Computed values

compound & symmetry & case & theory & remark & result \\
\hline
SnZn4Te5 & #156 & - & MACE-MPA-0 (machine-learned potential) & - & formation energy per atom -0.40 eV atom⁻¹ \\
ScNiCu & #63 & - & LDA (VWN) & - & electronic DOS in a window of about ±0.2 eV centered on the Fermi energy 0.720 states/eV per atom \\
Mg6BeSe3Te4 & #160 & - & HSE06 hybrid DFT & - & formation energy per atom -1.08 eV atom⁻¹ \\
InGa5Sb6 & R3 & +1% biaxial strain in the (0001) plane & r²SCAN0 & - & theoretical lowest direct band-gap energy E_dir 1.214 eV \\
Ca2AlGaTa2O10 & #5 & - & r²SCAN+D3(BJ) & - & hole eff. mass (directional harmonic avg.) 2.426 m0 \\
Zr2NbCo2 & #71 & +1.2% (001) biaxial strain & GGA-PBEsol & - & volume 16.6 A^3/atom \\
TaTiSi2 & #31 & - & GGA-PBEsol & - & Debye temperature ΘD from the average sound velocity 490.6 K \\
Sc2TiN2 & #71 & - & r2SCAN meta-GGA & - & theoretical VBM–CBM gap 0.00 eV \\
In2Sb & #194 & lattice parameters set to In2Bi values & HSE06 hybrid DFT & without LO-TO splitting & highest-frequency Γ mode without LO–TO splitting 98 1/cm \\
HfPtS3Se & #8 & - & optB86b-vdW & doubtful: the gap is so narrow that the bands may be inverted & hole eff. mass (directional harmonic avg.) 0.444 m0 \\
In2AlP3 & #36 & - & HSE06 hybrid DFT & - & theoretical lowest direct band-gap energy E_dir 2.256 eV \\
Na3Ag2F4Br & Cm & - & GGA-PBEsol & - & Γ-point frequency of the computational cell's topmost phonon branch 326.9 1/cm \\
Cd4SSe2Te & #160 & -2% (10-10) biaxial strain & DFT-LDA & - & E(ε) − E(0) 5.252 meV/atom; average in-plane stress (σxx + σyy)/2 (tensile > 0) -1.502 GPa \\
CoIn2SnBi & P3m1 & - & r2SCAN meta-GGA & - & formation energy per atom 0.22 eV atom⁻¹ \\
WPt2Cu & #47 & - & EV93 & - & electronic DOS in a window of about ±0.2 eV centered on the Fermi energy 0.670 states/eV per atom; mean magnitude of the group velocity on the Fermi surface 4.636 10⁵ m/s \\
TiPt6Pd & #123 & under biaxial strain of +2% in the (001) plane, other dimensions fixed & DFT-LDA & - & theoretical VBM–CBM gap 0.00 eV \\